Be on Si's site next to Ti on Si's site in 4H-SiC [P63mc] (4H polytype, charge -2, on the Si site with 4 C at 1.89 to 1.90 Å and the Si site with 4 C at 1.88 to 1.89 Å, atom: Be with 4 C at 1.88 to 1.92 Å, part of the defect) was studied in r²SCAN ΔSCF (remark: such values missed their lab check, which had only other elements), where its Be 1s XPS chemical shift vs. Be on the Si site (q = -2) equals 0.16 eV.